## Rb2PtCl4 (rubidium tetrachloroplatinate) [P4/mmm]
r²SCAN+rVV10 results
hole effective mass in the ab plane: 19 m₀
c-axis hole effective mass: 4.6 m₀

## CdO (cadmium oxide) [R3m]
r2SCAN meta-GGA results
hole effective mass in the ab plane: 1.6 m₀
c-axis hole effective mass: 2.6 m₀

## Hg2RaF8 [I422]
r2SCAN meta-GGA results
hole effective mass in the ab plane: 45 m₀

## Cu2ZrSe2S [C2/m]
r2SCAN meta-GGA results
effective mass of holes in the b direction: 0.45 m₀
hole effective mass at 18° from [101]: 2.0 m₀
effective mass of holes at 33° to the c-axis: 12 m₀

## Rh(NH3)3Cl3 (triamminetrichlororhodium(III)) [P2_1/m]
r²SCAN+rVV10 results
hole effective mass m_h* at 2° from the (100) normal: 3.1 m₀
effective mass of holes at 2° to the c-axis: 6.6 m₀
effective mass of holes in the b direction: 8.0 m₀

## C16H14N4NiO6S4 [P-1]
r²SCAN+rVV10 results
valence-band hole effective mass at an angle of 7° to a: 11 m₀
hole effective mass at 16° from the b axis: 21 m₀

## CoCu2O3 [Pmmn]
r²SCAN+U results
hole eff. mass (a direction): 0.56 m₀
effective mass of holes in the b direction: 6.1 m₀
c-axis hole effective mass: 14 m₀

## Bi2KRb5 [P-6m2]
r²SCAN+rVV10 results
hole effective mass in the ab plane: 2.3 m₀
c-axis hole effective mass: 6.2 m₀